Computed values

| Crystal | Space group | Method | Result |
|---|---|---|---|
| V2Fe2Co2GeSi | P-4m2 | DFT (r2SCAN) | plasma frequency ωp 1.72 eV; root-mean-square Fermi velocity 2.09 ×10⁵ m/s; ρ0 × λ 35.6 ×10⁻¹⁶ Ω m²; ωp,min 1.71 eV; largest intraband plasma frequency 1.72 eV; ρλ product along the best axis 35.1 ×10⁻¹⁶ Ω m² |
| RbYMnWO6 | P21 | r2SCAN+U | b-axis electron effective mass 3.7 m_e; me* at 4° from a 7.8 m_e; electron effective mass at 4° from the normal to the ab plane 42 m_e |